Computed values

Ru thermal ALD on Ru(0001) with Ru3(CO)12 as the precursor and CH3OH as the co-reactant, doses: 10 Pa for 2 s then 100 Pa for 10 s, with 5 s purges / a mean-field microkinetic model on RPBE//rev-vdW-DF2 (worse than guessing on published processes) (remark: this model missed its lab check; the model has no sink for the precursor's carbon, so any that stays limits growth; unlimited, CVD-like growth from an endless supply of gas) / net Ru loading per cycle at T = 400 °C: 140000 atoms/nm²